Computed values

At the HSE06 level, a beryllium–calcium defect pair (Be_Ga–Ca_Ga) in monoclinic Ga2O3 (charge -1, spin 1/2, on the Ga site with 4 O at a mean 1.84 Å and the Ga site with 6 O at a mean 2.00 Å, about C1 symmetry, nucleus: O with 1 Be at 1.63 Å and 2 Ga at 1.84 to 1.93 Å, 2.41 Å from the atom with the most spin) shows an a_iso(¹⁷O) of -19.6 MHz, a ¹⁷O dipolar hyperfine coupling T (A∥ = a_iso + 2T) of -18.1 MHz, a CQ(¹⁷O) of 4.76 MHz, an electric field gradient asymmetry parameter of 0.42, a site spin magnetisation (Voronoi-cell integration) of 0.103 electrons and a Ns↑ − Ns↓ in the atom's PAW sphere of 0.003 electrons. At the PBEsol on HSE06 geometries level, a carbon–zirconium defect pair (C_O–Zr_Hf) in ferroelectric orthorhombic HfO2 (charge -1, spin 1/2, on the O site with 4 Hf at a mean 2.18 Å, about C1 symmetry, nucleus: O with 3 Hf at 2.08 to 2.12 Å, 4.26 Å from the atom with the most spin) (remark: this charge is never the stable one; the electron may be partly the host's own) shows an a_iso(¹⁷O) of -8.36 MHz, a ¹⁷O dipolar hyperfine coupling T (A∥ = a_iso + 2T) of -3.28 MHz, a CQ(¹⁷O) of 1.62 MHz and a site spin magnetisation (Voronoi-cell integration) of 0.020 electrons. At the r²SCAN on HSE06 geometries level, a carbon–yttrium defect pair (C_O–Y_Hf) in hafnium zirconium oxide (HfZrO4) (Pc) (polar orthorhombic phase, Hf and Zr in alternate (001) planes, charge 0, spin 1/2, on the O site with 2 Hf and 2 Zr at a mean 2.19 Å, about C1 symmetry, nucleus: O with 2 Zr at 1.99 to 2.15 Å and 1 Y at 2.25 Å, 2.62 Å from the atom with the most spin) (remark: this charge is never the stable one; in a test radical the isotropic part was over 25% off the all-electron value) shows an a_iso(¹⁷O) of -19.2 MHz and a ¹⁷O dipolar hyperfine coupling T (A∥ = a_iso + 2T) of -5.50 MHz. At the PBEsol on HSE06 geometries level, a technetium-for-titanium substitution (Tc_Ti) in tetragonal SrTiO3 (charge +1, spin 1, about C1 symmetry, nucleus: O with 1 Tc at 1.97 Å, 1 Ti at 1.99 Å and 2 Sr at 2.69 to 2.70 Å, 1.97 Å from the atom with the most spin) (remark: some of the distortion may be the host's own) shows an a_iso(¹⁷O) of 0.47 MHz, a ¹⁷O dipolar hyperfine coupling T (A∥ = a_iso + 2T) of 3.98 MHz, a CQ(¹⁷O) of -2.89 MHz and a site spin magnetisation (Voronoi-cell integration) of 0.114 electrons. At the PBEsol on HSE06 geometries level, Ga on Ti's site next to Ga on Ti's site in rutile TiO2 (P42/mnm) (charge -1, spin 1/2, about C2 symmetry, nucleus: O with 2 Ga at 2.04 Å and 1 Ti at 2.16 Å, with the most spin) (remark: this charge is never the stable one) shows an a_iso(¹⁷O) of -21.5 MHz, a ¹⁷O dipolar hyperfine coupling T (A∥ = a_iso + 2T) of -77.8 MHz, a CQ(¹⁷O) of -5.59 MHz and a site spin magnetisation (Voronoi-cell integration) of 0.540 electrons. According to DD-PBE0 on HSE06 geometries, a carbon–lanthanum defect pair (C_O–La_Zr) in monoclinic ZrO2 (charge 0, spin 1/2, on the O site with 4 Zr at a mean 2.21 Å, about C1 symmetry, nucleus: O with 3 Zr at 2.03 to 2.16 Å, 4.55 Å from the atom with the most spin) has an a_iso(¹⁷O) of -11.5 MHz, a ¹⁷O dipolar hyperfine coupling T (A∥ = a_iso + 2T) of -2.41 MHz, a CQ(¹⁷O) of -0.85 MHz and a site spin magnetisation (Voronoi-cell integration) of 0.014 electrons. At the r²SCAN on HSE06 geometries level, N on O's site in ZrSiO4 (I41/amd) (charge +3, spin 1, about C1 symmetry, nucleus: O with 1 Si at 1.62 Å and 2 Zr at 2.16 to 2.27 Å, 2.53 Å from the atom with the most spin) (remark: this charge is never the stable one; a lower, rearranged state exists; in a test radical the isotropic part was over 25% off the all-electron value) shows an a_iso(¹⁷O) of -9.80 MHz and a ¹⁷O dipolar hyperfine coupling T (A∥ = a_iso + 2T) of -5.27 MHz. At the PBEsol on HSE06 geometries level, a fluorine–silicon defect pair (F_O–Si_Hf) in hafnon (HfSiO4) (charge +2, spin 1/2, about C1 symmetry, nucleus: O with 2 Si at 1.71 to 1.77 Å and 1 Hf at 2.56 Å, 2.64 Å from the atom with the most spin) shows an a_iso(¹⁷O) of -8.20 MHz, a ¹⁷O dipolar hyperfine coupling T (A∥ = a_iso + 2T) of -5.04 MHz, a CQ(¹⁷O) of -6.24 MHz and a site spin magnetisation (Voronoi-cell integration) of 0.030 electrons. According to DD-PBE0 on HSE06 geometries, a chlorine–chlorine defect pair (Cl_O–Cl_O) in corundum (Al2O3) (charge +1, spin 1/2, about C1 symmetry, nucleus: O with 4 Al at 1.84 to 1.97 Å, 2.6 Å from the atom with the most spin) (remark: this charge is never the stable one) has an a_iso(¹⁷O) of -130 MHz, a ¹⁷O dipolar hyperfine coupling T (A∥ = a_iso + 2T) of -12.5 MHz, a CQ(¹⁷O) of 2.18 MHz and a site spin magnetisation (Voronoi-cell integration) of 0.100 electrons. According to DD-PBE0 on HSE06 geometries, a calcium–germanium defect pair (Ca_Y–Ge_Y) in bixbyite Y2O3 (charge +2, spin 1, on the Y site with 6 O at a mean 2.28 Å and the Y site with 6 O at a mean 2.28 Å, about C1 symmetry, nucleus: O with 4 Y at 2.21 to 2.37 Å, 6.49 Å from the atom with the most spin) has an a_iso(¹⁷O) of -8.15 MHz, a ¹⁷O dipolar hyperfine coupling T (A∥ = a_iso + 2T) of -7.02 MHz, a CQ(¹⁷O) of -1.21 MHz and a site spin magnetisation (Voronoi-cell integration) of 0.080 electrons. According to HSE06, a silver–nitrogen defect pair (Ag_Zn–N_O) in zinc oxide (ZnO) (charge +3, spin 1/2, about Cs symmetry, nucleus: O with 4 Zn at 1.98 to 2.01 Å, 4.82 Å from the atom with the most spin) has an a_iso(¹⁷O) of 6.71 MHz, a ¹⁷O dipolar hyperfine coupling T (A∥ = a_iso + 2T) of 2.40 MHz, a CQ(¹⁷O) of 0.99 MHz, an electric field gradient asymmetry parameter of 0.33, a site spin magnetisation (Voronoi-cell integration) of -0.015 electrons and a Ns↑ − Ns↓ in the atom's PAW sphere of -0.001 electrons. At the r²SCAN on HSE06 geometries level, a nitrogen–nitrogen defect pair (N_O–N_O) in rutile GeO2 (charge 0, spin 1, about C2h symmetry, nucleus: O with 3 Ge at 1.88 to 1.90 Å, 2.69 Å from the atom with the most spin, mean of 4 alike) (remark: in a test radical the isotropic part was over 25% off the all-electron value) shows an a_iso(¹⁷O) of -1.00 MHz and a ¹⁷O dipolar hyperfine coupling T (A∥ = a_iso + 2T) of -1.39 MHz. According to HSE06, a ruthenium-for-tin substitution (Ru_Sn) in rutile SnO2 (charge 0, spin 1, about D2h symmetry, nucleus: O with 3 Sn at 2.05 to 2.06 Å, 3.81 Å from the atom with the most spin, mean of 4 alike) has an a_iso(¹⁷O) of -0.85 MHz, a ¹⁷O dipolar hyperfine coupling T (A∥ = a_iso + 2T) of -0.34 MHz, a CQ(¹⁷O) of 6.55 MHz, an electric field gradient asymmetry parameter of 0.07, a site spin magnetisation (Voronoi-cell integration) of 0.002 electrons and a p-projected spin magnetization within the atom's PAW sphere of 0.001 electrons. At the DD-PBE0 on HSE06 geometries level, Zn on La's site in hexagonal La2O3 (P-3m1) (charge +2, spin 3/2, about C3v symmetry, nucleus: O with 4 La at 2.29 to 2.47 Å, 4.93 Å from the atom with the most spin, mean of 3 alike) (remark: a lower, rearranged state exists; the ground state is unsure) shows an a_iso(¹⁷O) of -1.00 MHz, a ¹⁷O dipolar hyperfine coupling T (A∥ = a_iso + 2T) of -1.14 MHz, a CQ(¹⁷O) of -0.45 MHz and a site spin magnetisation (Voronoi-cell integration) of 0.020 electrons. At the DD-PBE0 on HSE06 geometries level, Ti on Mg's site next to a vacancy of Mg in MgO (Fm-3m) (charge +1, spin 1/2, about Cs symmetry, nucleus: O with 5 Mg at 2.01 to 2.07 Å, 3.06 Å from the atom with the most spin, mean of 2 alike) (remark: HSE06, which gave the structure, may spread the hole too far) shows an a_iso(¹⁷O) of -3.60 MHz, a ¹⁷O dipolar hyperfine coupling T (A∥ = a_iso + 2T) of -4.03 MHz, a CQ(¹⁷O) of 1.16 MHz and a site spin magnetisation (Voronoi-cell integration) of 0.021 electrons. At the PBEsol on HSE06 geometries level, a technetium-for-indium substitution (Tc_In) in cubic In2O3 (charge +2, spin 1, on the In site with 6 O at a mean 2.19 Å, about C2 symmetry, nucleus: O with 1 Tc at 1.92 Å and 3 In at 2.31 to 2.36 Å, 1.92 Å from the atom with the most spin, mean of 2 alike) shows an a_iso(¹⁷O) of -3.46 MHz, a ¹⁷O dipolar hyperfine coupling T (A∥ = a_iso + 2T) of 3.77 MHz, a CQ(¹⁷O) of 2.88 MHz and a site spin magnetisation (Voronoi-cell integration) of 0.099 electrons. According to PBEsol on HSE06 geometries, B on Si's site next to N on O's site in Si2N2O (Cmc21) (charge -1, spin 1/2, about C1 symmetry, nucleus: O with 2 Si at 1.61 to 1.63 Å, 5.01 Å from the atom with the most spin) has an a_iso(¹⁷O) of -4.39 MHz, a ¹⁷O dipolar hyperfine coupling T (A∥ = a_iso + 2T) of -0.66 MHz, a CQ(¹⁷O) of -5.05 MHz and a site spin magnetisation (Voronoi-cell integration) of 0.004 electrons. At the HSE06 level, a boron–sulfur defect pair (B_Si–S_O) in α-quartz SiO2 (P3_221) (charge 0, spin 1/2, about C1 symmetry, nucleus: O with 1 B at 1.37 Å and 1 Si at 1.60 Å, 2.96 Å from the atom with the most spin) shows an a_iso(¹⁷O) of -3.98 MHz, a ¹⁷O dipolar hyperfine coupling T (A∥ = a_iso + 2T) of -3.80 MHz, a CQ(¹⁷O) of -6.40 MHz, an electric field gradient asymmetry parameter of 0.50, a site spin magnetisation (Voronoi-cell integration) of 0.024 electrons and a Ns↑ − Ns↓ in the atom's PAW sphere of 0.001 electrons.